CaMoO4 (No. 12), (110) slab, top layer O, then O and Ca, from the bulk band edges by hybrid DFT (HSE06) => ionization potential 7.81 eV
Li4P2O8·4H2O (No. 14), (001) slab, top layer H (out of OH), then O (out of OH), O, H, H, H, O, PO, LiO, O, 2 Li, O, LiO, PO, O, H, H, H, O, OH, OH and O, from the bulk band edges by hybrid DFT (HSE06) => ionization potential 7.54 eV
Ba6ZrO8 (No. 225), (100) slab, top layer O, then Ba4O2, from the bulk band edges by DFT (r2SCAN) => ionization potential 3.42 eV
Zr2O(AsO4)2 (No. 12), (20-1) slab, top layer O, then O and As, from the bulk band edges by hybrid DFT (HSE06) => ionization potential 9.24 eV
Sr2ZnO3 (No. 62), (101) slab, top layer Sr, then 2 O and Sr, from the bulk band edges by DFT (r2SCAN) => ionization potential 2.71 eV
AgCuCdSiS4 (No. 82), (103) slab, top layer S, then Si, from the bulk band edges by DFT (r2SCAN) => ionization potential 5.63 eV
BiCuSe2 (No. 62), (001) slab, top layer Se, then Cu, from the bulk band edges by r²SCAN+rVV10 => ionization potential 5.21 eV
Sr3MgPtO6 (No. 167), (01-12) slab, top layer O, then SrMg, from the bulk band edges by hybrid DFT (HSE06) => ionization potential 5.15 eV
Ag3TaTe4 (No. 215), (111) slab, top layer Ta, then 4 Te, from the bulk band edges by r²SCAN+rVV10 => ionization potential 4.56 eV
patrónite (VS4), (11-1) slab, top layer 2 S, then S, from the bulk band edges by hybrid DFT (HSE06) => ionization potential 5.98 eV
Bi2Mg4O9 (No. 165), (01-11) slab, top layer O, then Mg and O, from the bulk band edges by DFT (r2SCAN) => ionization potential 6.54 eV
NaDyNiWO6 (No. 4), (001) slab, top layer half a plane of Na2O2, then 2 O, from the bulk band edges by hybrid DFT (HSE06) (remark: 4f levels left out) => ionization potential 5.87 eV
delafossite CuAlO2 (No. 166), (01-18) slab, top layer O, then CuAl, from the bulk band edges by DFT (r2SCAN) => ionization potential 5.00 eV
monoclinic WO2 (No. 14), (010) slab, top layer O, then O and W, from the bulk band edges by r²SCAN+U => ionization potential 5.55 eV
Sr3Si2As4 (C2/c), (001) surface, ending in Si over As, from the bulk band edges by hybrid DFT (HSE06) => ionization potential 4.39 eV
CsTmCdTe3 (No. 63), (010) slab, top layer half a plane of Cs, then 2 Te, from the bulk band edges by r²SCAN+rVV10 (remark: 4f levels left out) => ionization potential 2.75 eV
Mg2(BO3)F (No. 62), (111) slab, top layer Mg, then OF, from the bulk band edges by DFT (r2SCAN) => ionization potential 5.65 eV
Ba2CoSi2O7 (No. 15), (110) slab, top layer O, then O and Si, from the bulk band edges by hybrid DFT (HSE06) => ionization potential 5.80 eV
monoclinic CoC2O4·2H2O, (20-1) slab, top layer 2 H, then O and CoC2O4, from the bulk band edges by hybrid DFT (HSE06) => ionization potential 5.45 eV
stibnite Sb2S3, (201) slab, top layer 2 Sb, then 2 S, 2 S, S (out of SbS), Sb (out of SbS), Sb, half a plane of S and 2 S, from the bulk band edges by r²SCAN+rVV10 => ionization potential 5.77 eV
Cu2CdSnTe3S (Cm), (11-1) surface, ending in half a plane of Cd over S, from the bulk band edges by r²SCAN+rVV10 => ionization potential 5.17 eV
Y5Co2O12 (No. 1), (010) slab, top layer 2 Y, then 4 O, from the bulk band edges by r²SCAN+U => ionization potential 4.00 eV
CaPb2UO6 (P21/c), (001) surface, ending in PbO over O, from the bulk band edges by DFT (r2SCAN) => ionization potential 5.58 eV
SrLaAgSeS2 (Cmcm), (010) surface, ending in Sr over 2 S, from the bulk band edges by r²SCAN+rVV10 => ionization potential 3.83 eV